Calculated properties

crystal & space group & system & measured & method & remark & result \\
\hline
BeInF5 & C2/c & - & - & r²SCAN+rVV10 & - & net magnetic moment μ 0.00 μB per atom \\
Ga1 Re1 & No. 129 & (0 0 1) slab & - & PBE & - & work function Φ 3.05 eV \\
Pt1 V9 & No. 123 & - & - & PBE & - & ΔH_f -0.13 eV per atom \\
Ac1 S1 & No. 194 & - & - & r²SCAN+rVV10 & - & ΔH_f -2.30 eV per atom \\
As1 P1 Se3 & No. 14 & H interstitial & - & the study of a defect (r²SCAN+rVV10, against HSE06's band edges) & - & formation energy of the defect with the Fermi level at mid-gap, under growth conditions that favour it 1.44 eV \\
Ge:Al (N_Al = 10^20.47 cm⁻³, T_growth = 900 °C) & - & - & - & r²SCAN & an upper limit & common logarithm of the compensating charge per cubic centimetre 12 \\
Al3 Cs2 F12 Li1 & No. 166 & - & - & r2SCAN & - & density 3.94 g/cm^3; ΔE vs. competing phases -26 meV atom⁻¹; crystal binding energy relative to isolated atoms 5.03 eV per atom \\
Nb2 O13 Se2 Te1 & No. 5 & - & - & HSE06+D3 & - & theoretical band-gap energy 2.92 eV \\
Ni1 Pt6 V1 & No. 6 & - & - & r2SCAN & - & ΔH_f -0.26 eV per atom \\
BaTiO3 & Pbcm & no spin & BaTiO3 (tetragonal, P4mm): smallest direct gap 3.13 eV (single crystal, 298 K, from k^2 extrapolation, optical absorption edge) & r²SCAN+rVV10 & - & theoretical minimum direct band gap 4.18 eV \\
F3 Nb1 O1 & No. 63 & - & - & r²SCAN+rVV10 & - & density 4.30 g/cm^3; ΔE vs. competing phases -42 meV atom⁻¹; crystal binding energy relative to isolated atoms 5.75 eV per atom \\
KNO2 & Imm2 & - & - & r2SCAN & - & net magnetic moment μ 0.00 μB per atom \\